Computed values

lithiated spinel MnLiO2
functional: r2SCAN+U
hole mass (in the ab plane): 3.5 m_e
hole mass (along c): 1.8 m_e

C15H11NO2 in No. 2
functional: r2SCAN+rVV10
hole mass (at 14° from [01−1]): 3.5 m_e
hole mass (at 3° from [011]): 21 m_e

Na3Pb2USe6 in C2/m
functional: r2SCAN+rVV10
hole mass (at 3° from a): 0.58 m_e
hole mass (along b): 0.62 m_e
hole mass (at 3° from the normal to the ab plane): 4.7 m_e

OsLiNaBr6 in No. 163
functional: r2SCAN+rVV10
hole mass (in the ab plane): 5.8 m_e
hole mass (along c): 3.4 m_e

Ag2GeF7 in No. 15
functional: r²SCAN
hole mass (at 6° from [10−1]): 26 m_e
hole mass (along b): 43 m_e

MoTlOI4 in No. 5
functional: r2SCAN+U+rVV10
hole mass (at 17° from the normal to the ab plane): 0.52 m_e
hole mass (along b): 1.8 m_e
hole mass (at 17° from a): 4.3 m_e

AuAgCs4P2 in No. 12
functional: r2SCAN+rVV10
hole mass (along b): 0.81 m_e
hole mass (at 7° from the normal to the ab plane): 1.4 m_e
hole mass (at 7° from a): 3.4 m_e

Ag3Y2HoS6 in No. 12
functional: r2SCAN+rVV10
hole mass (at 21° from [10−1]): 0.55 m_e
hole mass (across that direction): 0.72 m_e

VBaKO4 in No. 62
functional: r²SCAN
hole mass (along c): 3.6 m_e
hole mass (along b): 4.3 m_e
hole mass (along a): 5.3 m_e

NaRbAsS3 in No. 12
functional: r2SCAN+rVV10
hole mass (along c): 0.82 m_e
hole mass (along b): 12 m_e
hole mass (normal to the bc plane): 27 m_e

ZnK2SiO4 in No. 29
functional: r²SCAN
hole mass (along c): 13 m_e
hole mass (along b): 20 m_e
hole mass (along a): 45 m_e

Cd3MnTe4 in Pmm2
functional: r2SCAN+rVV10
hole mass (along b): 0.61 m_e
hole mass (along c): 0.80 m_e
hole mass (along a): 1.4 m_e

Li2HfO3 in C2/c
functional: r²SCAN
hole mass (at 18° from a): 1.3 m_e
hole mass (at 18° from the normal to the ab plane): 2.7 m_e
hole mass (along b): 3.5 m_e

ReTlOCl4 in No. 12
functional: r2SCAN+rVV10
hole mass (at 11° from c): 1.6 m_e
hole mass (along b): 2.2 m_e
hole mass (at 11° from the normal to the bc plane): 2.2 m_e

ordered PbZr0.25Ti0.75O3 in No. 107
functional: r²SCAN
hole mass (in the ab plane): 0.47 m_e
hole mass (along c): 1.1 m_e

TiLiCs2Cl6 in No. 71
functional: r2SCAN+U+rVV10
hole mass (along c): 3.5 m_e
hole mass (along a): 3.8 m_e
hole mass (along b): 6.8 m_e